DFT results

* the reaction Mo((CH3)3CN)2(N(CH3)2)2(g) + 9 H2(g) → Mo(s) + 2 N2(g) + 12 CH4(g): r2SCAN+rVV10//rev-vdW-DF2 (remark: this method missed its lab check, putting depositions too far uphill) ΔE_rxn (electronic) -8.02 eV, reaction Gibbs energy at 200 °C with all gaseous species at partial pressures of 1 bar -10.53 eV, reaction Gibbs energy at 300 °C with all gaseous species at partial pressures of 1 bar -11.21 eV, reaction Gibbs energy at 400 °C with all gaseous species at partial pressures of 1 bar -11.84 eV
* CsCl-type RuAl(110) / C11b MoSi2(110) junction, listed from the bottom up, matched at 11:8 surface cells, strained by up to 2.1%, each crystal's close-packed rows turned from the last one's by 13°: r2SCAN meta-GGA (remark: an idealized interface) areal net Bader charge density of the lower RuAl slab -0.4 e/nm², Bader-partitioned net charge per unit area of the upper MoSi2 0.4 e/nm²
* α-cristobalite SiO2(101) with 4.9 single silanols per nm², F atom (bonded to Zr; one of 4 alike) of intact adsorbed ZrF4, coverage 0.61 per nm²: PBEsol ΔSCF on r2SCAN+rVV10 geometries (remark: not checked against measurements) F 1s XPS chemical shift referenced to the F atom bonded to Zr in the free ZrF4 molecule -1.51 eV
* ZnNiLa (space group #189), r2SCAN structure: r2SCAN meta-GGA specific Sharvin conductance, (0001) plane 0.609 ×10¹⁵ S/m², specific Sharvin conductance, (10-10) plane 0.407 ×10¹⁵ S/m², specific Sharvin conductance, (11-20) plane 0.408 ×10¹⁵ S/m², specific Sharvin conductance, (10-11) plane 0.587 ×10¹⁵ S/m²
* InGaZnO4 (amorphous), reaction Zn-O + HF → Zn-F + H-O of one molecule with one Zn-O bond, at one 1.97 Å bond picked as typical, with the attacked Zn bonded to 5 O, and the leaving O to 1 Ga, 1 Zn and 1 In at angles of 99° and 126° to the bond: rev-vdW-DF2 on r2SCAN+rVV10 geometries (remark: the same calculation in r2SCAN+rVV10 missed its lab check on reaction energies; a learned potential made the glass; other bonds change too; the search is unsure in glasses with a metal; the molecule falls apart with no barrier; the attacked bond doesn't fully break; includes a lasting rearrangement of the glass) energy of reaction from the separated gas molecule and glass, negative when energetically favored 0.06 eV
* free-standing (011) slab of polar orthorhombic (Pca21) HfO2 with 12 cation layers, polar axis c, with 3 H2O taken up on each face and 1 × (H⁺ taken off on the positive face and H⁺ added on the negative face) per 37 Å² cell: r2SCAN+rVV10 (remark: not checked against measurements) average M–O_3c bond length on the negative polar face 2.10 Å, mean Bader charge q_B of oxygen with 3 cation neighbours at the negatively polarised face -1.31 e, mean metal–OH distance for OH bonded to 1 metal atom at the negative polar face 2.07 Å, mean atoms-in-molecules (AIM) charge of OH linked to 1 cation on the negatively poled face -0.67 e, mean metal–OH distance for OH bonded to 2 metal atoms at the negative polar face 2.20 Å, mean q_Bader of OH bound to 2 cations (P− surface) -0.71 e
* CH3CHCHCH2/Ir(111) adsorption system: rev-vdW-DF2 d_min(C–Ir), adsorbate C to surface Ir 2.13 Å, longest intra-adsorbate C-C bond length 1.51 Å
* Ru(CH3C(CH)CHC(CH2)CH3)(EtCp) adsorbed on Ru(10-15): RPBE//rev-vdW-DF2 (remark: the same calculation in rev-vdW-DF2 missed its lab check) formation energy relative to Ru(s), CH4(g) and H2(g) 14.09 eV
* wurtzite GaN with Gd on 16.7% of the cation sites, (0001) film at +3% biaxial strain, one quasi-random Ga40Gd8N48 cell: r2SCAN meta-GGA (remark: not checked against measurements) a lattice parameter 3.397 Å, unit-cell parameter c 5.163 Å
* amorphous 1:4:1 indium-gallium-zinc oxide, Ga atom (neighbours O at 1.87, 1.88, 1.91 and 1.93 Å; nearest metal In at 2.76 Å; 2.37 Å from the defect) at an O vacancy (charge +1; the missing O was bonded to 1 In, 2 Ga and 1 Zn; nearest metals In at 2.1 Å, Ga at 2.4 Å, Zn at 2.6 Å, Ga at 2.8 Å and Zn at 3.2 Å): HSE06 on r2SCAN geometries (remark: not checked against measurements; a learned potential made the glass; this method's Ga and In couplings were 30 to 70% too small in two measured radicals; the isotropic part lacks core polarization; this form is never the stable one in HSE06) A_iso(⁶⁹Ga) 317 MHz, gallium-69 principal hyperfine value of least magnitude 292 MHz, gallium-69 principal hyperfine parameter A of intermediate magnitude 297 MHz, largest-magnitude ⁶⁹Ga A-tensor principal component 362 MHz
* clean Si(111)-2×2 with adatoms, band of the Si-Si stretch of SiH3 bonded to Si (mixed with the motion of the slab's own bonds; one mode per cell) at the reacting site after the step SiH4(g) → SiH3* + H* (at an adatom and the nearest rest atom (bare Si and bare Si)), 1.5 nm² cell: r2SCAN+rVV10 (remark: the product may have lower forms) harmonic frequency ω 457 cm-1, harmonic frequency ω of the deuterated analog (D for H) 446 cm-1
* isolated system of one neutral silicon atom and one neutral antimony atom, lowest electronic state found, relative to the separate atoms: scalar-relativistic ωB97M-V (remark: not checked against measurements) pair interaction energy at an interatomic distance of 0.25 Å 7651.6 eV, pair interaction energy at an interatomic distance of 0.3 Å 5103.1 eV, pair interaction energy at an interatomic distance of 0.35 Å 3542.4 eV, pair interaction energy at an interatomic distance of 0.45 Å 1803.2 eV, pair interaction energy at an interatomic distance of 0.5 Å 1336.0 eV, pair interaction energy at an interatomic distance of 0.6 Å 788.6 eV